Simulation summary

| Formula | Space group | Method | Result |
|---|---|---|---|
| Ca₃YMg₄ | P4/mmm | r²SCAN | average Ca Bader charge 1.20 e; average Y Bader charge 0.91 e; average Mg Bader charge -1.13 e |
| CaMgNi₂Ge₂ | P-3m1 | r²SCAN | average Ca Bader charge 1.41 e; average Mg Bader charge 1.61 e; average Ni Bader charge -0.67 e; average Ge Bader charge -0.84 e |
| Fe14ZnGe | Cmmm | r²SCAN | average Fe Bader charge 0.04 e; average Zn Bader charge -0.09 e; average Ge Bader charge -0.48 e |
| V₂Ni₉Al | P4/mmm | r²SCAN | average V Bader charge 1.16 e; average Ni Bader charge -0.48 e; average Al Bader charge 2.00 e |
| BaMg2AuIn | I4mm | r²SCAN | average Ba Bader charge 1.24 e; average Mg Bader charge 1.34 e; average Au Bader charge -2.23 e; average In Bader charge -1.68 e |
| TiWTc | Cmcm | r²SCAN | average Ti Bader charge 1.33 e; average W Bader charge -0.21 e; average Tc Bader charge -1.12 e |
| La₆AgZn₃ | P2₁/m | r²SCAN | average La Bader charge 0.85 e; average Ag Bader charge -1.41 e; average Zn Bader charge -1.23 e |
| Ba₃YHf₂O₉ | P-3m1 | r²SCAN | average Ba Bader charge 1.59 e; average Y Bader charge 2.20 e; average Hf Bader charge 2.68 e; average O Bader charge -1.37 e |